{"compound": "WMo4Si3 (tungsten molybdenum silicide)", "space_group": "I4/mcm, #140", "method": "r2SCAN+SOC", "DOS near EF (about ±0.4 eV) [states/eV per atom]": 0.617}
{"compound": "HfTaSi2C4", "space_group": "P3m1, #156", "system": "N_{C} center (next to 3 Hf and 1 Ta), with 6.25% nitrogen", "method": "vdW-DF3-opt2", "DOS near EF (about ±0.4 eV) [states/eV per atom]": 0.249}
{"compound": "ScZr2P (scandium zirconium phosphide)", "space_group": "Cmcm, #63", "system": "Se_{P} center, 1 in every 6 substituted", "method": "PBEsol", "DOS near EF (about ±0.4 eV) [states/eV per atom]": 0.894}
{"compound": "L12 TiIr3", "space_group": "Pm-3m", "system": "Pd substituting for Ir, 1 in 24", "method": "r²SCAN", "DOS near EF (about ±0.4 eV) [states/eV per atom]": 0.687}
{"compound": "Zr-Pd compound ZrPd3", "space_group": "Pm-3m, #221", "system": "V_{Pd}^× center, supercell size: 32 atoms", "method": "r²SCAN", "remark": "doubtful: the average over energy may be far from the value at the Fermi level itself, and can even change the other way", "DOS near EF (about ±0.4 eV) [states/eV per atom]": 0.497}
{"compound": "YGa2Sb (yttrium gallium antimonide)", "space_group": "P4/mmm, #123", "system": "As_{Sb} center, 1 in every 8 substituted", "method": "LDA", "DOS near EF (about ±0.4 eV) [states/eV per atom]": 0.380}
{"compound": "hexagonal Laves phase ZrV2", "method": "LDA", "DOS near EF (about ±0.4 eV) [states/eV per atom]": 1.627}
{"compound": "Ca-Ag-Cu-Ga compound Ca2AgCu4Ga3", "space_group": "C222, #21", "method": "TM", "DOS near EF (about ±0.4 eV) [states/eV per atom]": 0.445}
{"compound": "LaIrO5", "space_group": "C2/c", "system": "N substituting for O (site 1 of 3), 10% N", "method": "PBEsol", "DOS near EF (about ±0.4 eV) [states/eV per atom]": 0.514, "spin polarization ratio near the Fermi energy [%]": 9.74, "cell spin magnetic moment [μB]": 0.914, "maximum local spin moment [μB]": 0.158}
{"compound": "Ni6InSb (nickel indium antimonide)", "space_group": "P-6m2, #187", "system": "Sb_{Ni}^× center (site 1 of 2), supercell size: 24 atoms", "method": "LDA", "DOS near EF (about ±0.4 eV) [states/eV per atom]": 0.743}
{"compound": "ordered InSbSe0.5Te2.5", "space_group": "Cm, #8", "system": "V_{Te}^× center (site 3 of 5), supercell size: 30 atoms", "method": "LDA", "DOS near EF (about ±0.4 eV) [states/eV per atom]": 0.216}
{"compound": "Ta-Mo compound Ta3Mo", "space_group": "P-1, #2", "system": "V_{Ta}^× center (site 3 of 3), supercell size: 32 atoms", "method": "HSE06", "DOS near EF (about ±0.4 eV) [states/eV per atom]": 0.799}
{"compound": "CrIr2Rh", "space_group": "I-4m2", "system": "neutral Ir vacancy (site 1 of 2), 32-atom cell", "method": "vdW-DF-cx", "DOS near EF (about ±0.4 eV) [states/eV per atom]": 1.031, "spin polarization ratio near the Fermi energy [%]": 18.23, "maximum local spin moment [μB]": 1.758}
{"compound": "Au-Cu-In-Sn compound AuCuIn2Sn4", "space_group": "P3m1, #156", "system": "In_{Cu}^× center, supercell size: 32 atoms", "method": "LDA", "remark": "doubtful: the cell, or its vacuum, may be too small for this result", "DOS near EF (about ±0.4 eV) [states/eV per atom]": 0.411}
{"compound": "Hf6CuAs2 (hafnium copper arsenide)", "space_group": "P31m, #157", "system": "V_{Hf}^× center (11-fold site), supercell size: 27 atoms", "method": "optB86b-vdW", "DOS near EF (about ±0.4 eV) [states/eV per atom]": 0.810}
{"compound": "B2 MgTb", "system": "Mn_{Mg} center, with 25% manganese", "method": "r²SCAN", "DOS near EF (about ±0.4 eV) [states/eV per atom]": 2.079, "spin polarization ratio near the Fermi energy [%]": -56.69, "cell spin magnetic moment [μB]": 28.89, "maximum local spin moment [μB]": 5.988}